gas-phase dissociative ionization e⁻ + MoCl2(PMe3) → MoCl(PMe3)⁺ + Cl + 2 e⁻ / B2GP-PLYP-D3(BJ)//ωB97X-D3(BJ) (remark: not checked against measurements) / reaction threshold energy from thermochemistry at 0 K 10.49 eV
Ga2O3 in the amorphous phase, O atom (bonded to 3 Ga; 2.55 Å from the defect) at an O vacancy holding one H (charge -1; as H on metal; the missing O was bonded to 3 Ga; nearest metals Ga at 1.6 Å, Ga at 1.6 Å, Ga at 2.1 Å, Ga at 3.3 Å and Ga at 3.4 Å) / DFT-r2SCAN (remark: such values missed their lab check; a learned potential made the glass; metals trap two of the electrons, and in HSE06 such forms are almost never as stable as charge +1; the sign means little, as η is near 1) / C_Q (e²qQ/h) of ¹⁷O -5.19 MHz / asymmetry parameter of the nuclear quadrupole interaction 0.90
4H-SiC, vacancy–fluorine defect pair (V(C)–F(C)), 4H polytype, charge 0, spin 1/2, on the quasi-cubic site of C and the quasi-cubic site of C, about C1 symmetry, nucleus: Si with 3 C at 1.83 to 1.86 Å, with the most spin / DFT-HSE06 (remark: the isotropic part lacks core polarization) / ²⁹Si A-tensor principal component of least magnitude -250 MHz / ²⁹Si hyperfine parameter A2 (principal values ordered by magnitude) -251 MHz / ²⁹Si principal hyperfine coupling constant of largest magnitude -434 MHz
polar orthorhombic (Pca21) HfO2 with Si on 6.25% of the cation sites, (111) film at 0% biaxial strain, one quasi-random Hf30Si2O64 cell / DFT-PBEsol (remark: not checked against measurements) / one third of the trace of the static dielectric tensor at fixed strain 24.8 / film k value (static, out-of-plane, fixed strain) 25.6 / ⟨ε∞⟩ 5.04 / ε11^S (static, a = long axis) 19.7 / static relative permittivity εr along the b axis at constant strain 27.9 / low-frequency dielectric constant along [001], the polar axis, at constant strain 26.8
Ir (Fm-3m), (5 5 7) facet, non-reconstructed, misoriented from the (111) plane / RPBE on rescaled PBEsol geometries (remark: not checked against measurements) / work function 5.22 eV [experiment: Ir (phase not stated): work function 5.4 eV (Richardson work function, thermionic emission)]
gas-phase DEA reaction NO3 + e⁻ → NO2⁻ + O, parent molecule: the neutral radical of the nitrato ligand / PBE0-D3(BJ)//ωB97X-D3(BJ) (remark: not checked against measurements) / reaction threshold energy from thermochemistry at 0 K 0.20 eV
intermetallic RhAl (Pm-3m), freestanding (111) thin film (t = 1.8 nm), 21-atomic-layer slab with two Al-terminated surfaces / DFT-r2SCAN (remark: not checked against measurements) / excess energy with respect to bulk at 0 K with metallic aluminum as the reference for surplus atoms 0.147 eV per atom / surface energy per nominal area at 0 K (excess atoms referenced to Al metal) 1.61 J/m^2
interstitial C at the coincidence interface of Pnma NiSi(010) with two sheets of graphene, most stable interstitial site, one solute atom per 1.13 nm², matched at 4:21 surface cells, rotated by 12.6°, graphene strained by 2.4% and 1% / r2SCAN+rVV10 (remark: not checked against measurements; an idealized interface, with no sites tried inside the graphene) / energy change on segregation from an interstitial site in bulk NiSi (negative if energetically favourable) -2.59 eV
aqueous reaction H3PO4 + Sn(OH)2(CH3)(OSn(OH)2(CH3)) → Sn(OH)3(CH3) + Sn(OH)2(CH3)(OP(O)(OH)2), 1 M undissociated species in pure water, implicit solvent only / ωB97M-V/C-PCM//B3LYP-D4 (remark: checked against only a few measurements) / ΔrG(25 °C) -17.8 kJ/mol
monoclinic (P21/c) Hf0.5Zr0.5O2 with Al on 3.12% of the cation sites, Ga on 3.12% of the cation sites and compensating vacancies on 1.56% of the O sites, stress-free, one quasi-random Hf15Zr15AlGaO63 cell / DFT-HSE06 (remark: not checked against measurements) / min(apc, bpc, cpc) 5.133 Å / second-longest pseudocubic lattice parameter 5.151 Å / longest pseudocubic lattice constant 5.314 Å
SiMe3(NMe2) adsorbed on hydroxylated α-Al2O3(0001), with 15.3 bridging OH per nm², coverage 0.73 per nm², intact / r2SCAN+rVV10 / d_min(H···N) for O-H···N hydrogen bonds donated by the surface 2.03 Å / largest change in d(Si–N) from the free to the adsorbed molecule 0.022 Å / largest change in d(Si–C) from the free to the adsorbed molecule -0.010 Å / largest change in d(C–N) from the free to the adsorbed molecule 0.010 Å
single interstitial Ru atom in a-Zr41Si11N48, initial guess: largest voids, structure relaxed, mean across sites / PBEsol on r2SCAN geometries (remark: not checked against measurements; a learned potential made the glass) / incorporation energy with respect to bulk Ru 0.35 eV